Computed values

| crystal | symmetry | theory | remark | result | lab value |
|---|---|---|---|---|---|
| Zr2Si2SeS | P4mm | HSE06 | - | theoretical band gap 0.00 eV | - |
| AgGe2AsSe6 | C2/c | r2SCAN+rVV10 shifted to the HSE06 gap | - | refractive index at 589 nm (along b) 3.60; refractive index at 589 nm (at 34° from a) 3.68; refractive index at 589 nm (at 53° from c) 4.63 | - |
| HfTi2Ru | Immm | r2SCAN | - | colour CIELAB (L*) 80; colour CIELAB (a*) -1; colour CIELAB (b*) 1; colour CIELAB (C*) 1 | - |
| Ca2Ir2GaSn3 | Cm | r2SCAN | - | interband ε2 (3 eV) 12; interband ε2 (5 eV) 7.7 | - |
| AgGeBO4 | I-4 | r2SCAN | - | gap slope with pressure -2.8 meV/GPa; theoretical gap slope with log volume 0.36 eV; theoretical least direct gap slope with log volume -0.80 eV; hydrostatic bulk modulus 126 GPa | - |
| LiRu2B2 | P4/mbm | r2SCAN | - | mean Bader basin volume (Li) 2.6 Å³; mean Bader basin volume (Ru) 15.0 Å³; mean Bader basin volume (B) 7.6 Å³ | - |
| LaNiO3 | Imma | r2SCAN+U | - | nearest neighbours (Ni–O) 1.95 Å; nearest neighbours (La–O) 2.42 Å | - |
| La6Ir3Cu | P2_1/m | r2SCAN | - | resistivity times mean free path along worst axis 50.8 ×10⁻¹⁶ Ω m² | - |
| PtAu8 | I4/mmm | r2SCAN | elastically unstable | elastic constant (C11) 147 GPa; elastic constant (C12) 155 GPa; elastic constant (C13) 160 GPa; elastic constant (C33) 201 GPa; elastic constant (C44) 44.7 GPa; elastic constant (C66) 69.7 GPa | - |
| EuMn2GeN | Cmcm | r2SCAN | - | electrons per atom (filled shells, Eu 5d) 1.7; band centre from the Fermi level (filled shells, Eu 5d) -3.00 eV; electrons per atom (filled shells, Eu 4f) 6.7; band centre from the Fermi level (filled shells, Eu 4f) -0.38 eV; electrons per atom (filled shells, Mn 3d) 5.5; band centre from the Fermi level (filled shells, Mn 3d) -2.85 eV | - |
| Ta4CrMn | P4/mmm | r2SCAN | - | reflectance (450 nm) 59 %; reflectance (550 nm) 58 %; reflectance (633 nm) 58 %; reflectance (650 nm) 58 % | - |
| monoclinic KPb2Br5 | - | r2SCAN+rVV10 shifted to the HSE06 gap | - | refractive index at 589 nm (along b) 2.27; refractive index at 589 nm (at 39° from c) 2.28; refractive index at 589 nm (at 39° from a) 2.29 | refractive index 2.191 (monoclinic, at 630 nm, middle principal value) |
| Ba3AuO | C2/m | r2SCAN+rVV10 | - | electrons per atom (filled shells, Ba 5p) 5.9; band centre from the Fermi level (filled shells, Ba 5p) -14.20 eV; electrons per atom (filled shells, Au 5d) 9.8; band centre from the Fermi level (filled shells, Au 5d) -4.50 eV; electrons per atom (filled shells, O 2p) 5.3; band centre from the Fermi level (filled shells, O 2p) -3.88 eV | - |
| Ca4N2Se | Cmcm | r2SCAN | - | electron density of states mass 0.46 m_e; effective density of conduction states at 300 K 7.7e+18 per cm³; distance to the next conduction band 0.26 eV; hole mass 1.5 m_e; hole density of states mass 2.1 m_e; effective density of valence states at 300 K 7.9e+19 per cm³ | - |
| Sc2PtAu | P4/mmm | r2SCAN | - | unscreened plasma energy of free electrons 6.52 eV; least unscreened plasma energy over polarisations 6.41 eV; lowest plasmon 11.86 eV; plasmonic quality −ε1/ε2 at 633 nm 0.89; sunlight absorbed by an opaque piece 37 %; daylight through a 10 nm film 62 % | - |
| NiCoTe2 | Ibam | r2SCAN+rVV10 | metallic, and in good metals electrons carry most of the heat | bulk over shear modulus 1.54; longitudinal sound speed 3.05 km/s; transverse sound speed 1.80 km/s; mean sound speed 1.99 km/s; Debye temperature 213 K; minimum lattice thermal conductivity 0.48 W/(m K) | - |
| Rb2U3NpO12 | C2/m | r2SCAN+U | - | mean Bader charge (Rb) 0.92 e; mean Bader charge (U) 2.99 e; mean Bader charge (Np) 2.75 e; mean Bader charge (O) -1.13 e | - |
| C8H10BLiO10 | P-1 | r2SCAN | - | r2SCAN gap without the coupling 3.24 eV | - |
| Pd12Au3Bi | P4/mmm | r2SCAN | - | net magnetic moment 0.07 μB/atom | - |
| chromium(III) sulfide | P-1 | r2SCAN | - | hole mass (at 20° from [11−1]) 1.3 m_e; hole mass (at 21° from [1−10]) 1.9 m_e; hole mass (at 12° from [111]) 2.1 m_e | - |
| Sc6Sb5Se | C2/m | r2SCAN | - | resistivity times mean free path along worst axis 35.4 ×10⁻¹⁶ Ω m² | - |
| CdBeBr4 | P-42c | HSE06 | - | theoretical band gap 4.35 eV | - |
| MnCr2AsO8 | Cmmm | r2SCAN+U | - | interband ε2 (0.5 eV) 5.6; interband ε2 (0.75 eV) 4.5; interband ε2 (1 eV) 3.6; interband ε2 (1.25 eV) 1.7; interband ε2 (1.5 eV) 1.0; interband ε2 (2 eV) 0.68 | - |
| C12H14AgN7O3 | C2/c | r2SCAN+rVV10 | - | electron density of states mass 13 m_e; effective density of conduction states at 300 K 1.2e+21 per cm³; distance to the next conduction band 0.00 eV; hole mass 1.8 m_e; hole density of states mass 1.7 m_e; effective density of valence states at 300 K 5.5e+19 per cm³ | - |
| EuAu2GaAl | P4/nmm | r2SCAN | - | quadrupole coupling size (Ga) 2.66 MHz; highest NQR line (Ga) 1.33 MHz; field gradient Vzz (Al) -0.59 ×10²¹ V/m²; field gradient's asymmetry (Al) 0.01; quadrupole coupling size (Al) 2.08 MHz; highest NQR line (Al) 0.624 MHz | - |
| SrPdS2 | Cmcm | r2SCAN shifted to the HSE06 gap | - | refractive index at long wavelengths 2.64; electronic permittivity 6.98; refractive index at 589 nm 3.05; birefringence at long wavelengths 0.424; birefringence at 589 nm 0.947; onset of direct absorption at 1 per μm 1.73 eV | - |
| BaSrRhO4 | I4mm | r2SCAN | - | shear modulus 57.7 GPa; Young's modulus 150 GPa; Poisson ratio 0.30; density 6.43 g/cm³; hydrostatic bulk modulus 127 GPa; universal anisotropy index 0.29 | - |
| Sr2HfZrAs4 | P2/m | r2SCAN | - | field gradient Vzz (Hf) -4.11 ×10²¹ V/m²; field gradient's asymmetry (Hf) 0.13; quadrupole coupling size (Hf) 335 MHz; highest NQR line (Hf) 71.7 MHz; field gradient Vzz (Zr) -1.79 ×10²¹ V/m²; field gradient's asymmetry (Zr) 0.11 | - |
| Ta2MoMn | Fm-3m | r2SCAN | - | electrons per atom (filled shells, Ta 5d) 3.9; band centre from the Fermi level (filled shells, Ta 5d) -2.30 eV; electrons per atom (filled shells, Mo 4d) 5.5; band centre from the Fermi level (filled shells, Mo 4d) -2.19 eV; electrons per atom (filled shells, Mn 3d) 5.9; band centre from the Fermi level (filled shells, Mn 3d) -1.58 eV | - |
| KScCu2P2 | P-3m1 | r2SCAN | - | mean Bader charge (K) 0.76 e; mean Bader charge (Sc) 1.69 e; mean Bader charge (Cu) -0.02 e; mean Bader charge (P) -1.21 e | - |
| La2NiCuC | P4/mmm | r2SCAN | - | nearest neighbours (Ni–C) 1.81 Å; nearest neighbours (La–C) 2.67 Å; nearest neighbours (La–Cu) 3.22 Å | - |
| K3PoF | Pm-3m | HSE06 | - | theoretical least direct gap 2.74 eV; theoretical band gap with spin-orbit coupling 2.07 eV; theoretical least direct gap with spin-orbit coupling 2.07 eV | - |